Computed values

Compound; Symmetry; Theory; Remark; E_form [eV/atom]
LuSbO4; P21/c; DFT-PBEsol; -; -2.39
PtHfSe3Te; P3m1; r2SCAN+rVV10; -; -0.97
Sn3Pb3S4Se2; P3m1; PET-OMat-S (machine-learned potential); -; -0.49
Ag2MgSrSi2; P-3m1; r2SCAN+SOC; -; -0.22
Nb3TiC2; P3m1; mBEEF; -; -0.57
ZnCaSrN2; I4mm; PBEsol+D3(BJ); doubtful: it includes the strain energy of another functional's geometry; -0.74
PtRu3La2; R-3m; SevenNet-0 (machine-learned potential); -; -0.39
Rh2InSn; P4/mmm; DFT (r2SCAN); -; -0.42